At the HSE06-D3(BJ)//r2SCAN+rVV10 level, the reaction [CH3O3S]* + HfCl4 → Cl* + [CH3O3S]HfCl3 at a full inhibitor layer of methanesulfonic acid (bound by MeSO3H + OH* → CH3SO3* + H2O; 3.4 per nm²) on amorphous SiO$_2$ with 4.1 OH/nm² (cell footprint 1.45 nm²) (remark: not checked against measurements; one patch of a glass that a learned potential made; the slab has a lower form) shows a transition-state energy (relative to the separated reactants) of -0.09 eV, an activation barrier (from the adsorbed state) of 1.30 eV, a reaction energy (from the separated reactants to the adsorbed products) of -0.95 eV and a reaction energy (from the separated reactants to the separated products) of 0.48 eV.
According to rev-vdW-DF2//r2SCAN+rVV10, the reaction MoF6 → MoF5* + F* at a full inhibitor layer of 3-hexyne (bound by hexyne → C6H9* + ½ H2; 3.4 per nm²) on W (110), bare (cell footprint 1.48 nm²) (remark: not checked against measurements; from a constrained structure, not a true saddle; its electronic state is in doubt) has a transition-state energy (relative to the separated reactants) of -0.39 eV and a shift of the transition-state energy by the inhibitor (inhibited less uninhibited surface, each at its best site) of 2.22 eV.